DFT results

According to r²SCANh, RbNaPtC2 in P3m1 has a calculated band gap of 1.3 eV.
According to PBEsol, Al5GaSn in P4/mmm has a calculated band gap of 0.0 eV.
At the WC level, WCrV in Fmm2, no. 42 (remark: doubtful: it includes the strain energy of another functional's geometry) shows an energy of mixing from V2W and Cr2W in the I4/mmm structure of -71.77 meV/atom.
At the HISS level, LiC2O2 in C2/m (-1% biaxial strain in the (010) plane) shows a volume of 11 Å³/atom.
According to r²SCAN, Ag2Cu3Ni in P-3m1, no. 164 (uniaxially strained by +2% along [0001]) (remark: without LO-TO splitting) has a highest zone-center phonon frequency of 258 cm-1.
According to rSCAN, Al2In3NP4 in R3m, no. 160 (remark: doubtful: it includes the strain energy of another functional's geometry) has a formation energy of -0.4 eV/atom.
At the vdW-DF-C09 level, Sn3IrLa in I4mm, no. 107 shows a formation energy of -0.5 eV/atom.
According to N12, Pt2LaMgP2 in P-3m1, no. 164 has a calculated band gap of 0.0 eV.
According to r²SCAN, CuAlSe2 in P42/m (+1.5% biaxial strain in the (001) plane) (remark: doubtful: two programs disagree under PBEsol) has a lowest optical phonon at the zone centre (negative if imaginary) of 51.33 cm⁻¹.
According to r²SCAN, ordered CdS0.25Se0.75 in Pmmm, no. 47 (with the lattice vectors of Sn4SSe3) has a lowest optical phonon at the zone centre (negative if imaginary) of -111.7 cm⁻¹.
According to r²SCAN, AgCu3ScMg in R3m, no. 160 (remark: without LO-TO splitting) has a highest zone-center phonon frequency of 287 cm-1.
At the r²SCAN+SOC level, CuAuCa2 in P4/mmm, no. 123 shows a volume of 23 Å³/atom.
According to PBEsol, Li2RaSnSe4 in I-42m has an elastic constant C33 of 42.21 GPa, an elastic constant C44 of 15.31 GPa, a Poisson's ratio (Hill average) of 0.293, a longitudinal speed of sound in a polycrystal of 3.280 km/s, a transverse speed of sound in a polycrystal of 1.773 km/s and an elastic Debye temperature of 195.8 K.
At the PET-OMat-S (machine-learned potential) level, MoTaN2 in P-6, no. 174 shows a formation energy of -0.8 eV/atom.
At the optB88-vdW level, RuRhAl2 in Fm-3m shows a volume of 14 Å³/atom.
At the r²SCAN+D3(BJ) level, zinc-blende AlP shows a volume of 20 Å³/atom.
According to SevenNet-l3i5 (machine-learned potential), SnHf2SiO8 in Immm (remark: without LO-TO splitting) has a highest zone-center phonon frequency of 775 cm-1.
At the vdW-DF-cx+U level, Ga2MnS2Se2 in P1, no. 1 shows a net magnetic moment of 0.7 μB/atom.
At the r²SCAN level, monoclinic AlNbO4 in C2/m (+2% biaxial strain in the (001) plane, other dimensions held) shows a mean distance to the nearest neighbour of 1.878 Å, a shortest distance from O to its first shell of neighbours of 1.798 Å and a longest distance from O to its first shell of neighbours of 2.201 Å.
At the PBEsol level, RbKS in P4_2/mmc, no. 131 (remark: without LO-TO splitting) shows a highest zone-center phonon frequency of 183 cm-1.
At the r²SCAN level, MoTa3 in Immm, no. 71 shows a phonon-limited resistivity at 300 K of 14 μΩ cm.
At the PBEsol level, La2Ag2SiAl in P3m1, no. 156 shows a bulk modulus of 72 GPa.
According to r²SCAN, GaIn2Na3O6 in P-31m, no. 162 (uniaxial [0001] strain of +2%, laterally clamped) has a static dielectric constant of 12.
According to PBEsol, SrAl4S7 in C2/c (-2% uniaxial strain along [010]) has a volume of 24 Å³/atom.
According to sX-LDA, B3P2Sb in P3m1, no. 156 (+0.75% biaxial strain parallel to (0001)) has a calculated smallest direct gap of 1.784 eV.
At the HSE06 level, PtBa4P in P2/m, no. 10 ((010) biaxial strain, ε∥ = +1%, ε⊥ = 0) shows a calculated band gap of 0.0 eV.
According to HSE06, CuRh2Ge in Fm-3m, no. 225 has a density of states within about 0.2 eV of the Fermi level of 0.280 states/eV per atom and a mean Fermi velocity of 7.351 10⁵ m/s.
At the HSE06 level, MgCdSe2 in Pmc21 shows a calculated smallest direct gap of 2.535 eV.
At the HSE06 level, Sr4Sb2O in I4mm, no. 107 (uniaxial [001] strain of +2%, laterally clamped) shows a calculated band gap of 1.6 eV.
According to r²SCAN, GaMn2Si in Immm, no. 71 (remark: doubtful) has a volume of 13 Å³/atom.
At the LDA level, Heusler AlRu2Nb (uniaxial [001] strain of +1.6%, laterally clamped) shows a density of states within about 0.2 eV of the Fermi level of 0.086 states/eV per atom, an energy relative to the unstrained cell of 4.844 meV/atom and a uniaxial stress, positive in tension of 6.782 GPa.
According to MACE-MPA-0 (machine-learned potential), ordered LiMgIn0.5Ga0.5O3 in C2, no. 5 has a lowest optical phonon at the zone centre (negative if imaginary) of 150.1 cm⁻¹.